Simulation summary

Crystal  Symmetry  System  Method  V/N [Å3/atom]
PdCdSi  Fmmm  at 1.5 GPa  PET-MAD-S 1.6 (machine-learned potential)  16.8